{"formula": "Cs2Zn2SbP", "sg": "P-6m2", "xc": "HSE06", "calculated smallest direct gap [eV]": 0.423, "median energy of the optical transitions [eV]": 4.007}
{"formula": "Sr3PSb", "sg": "Pmmn, No. 59", "xc": "r²SCAN", "median energy of the optical transitions [eV]": 3.518}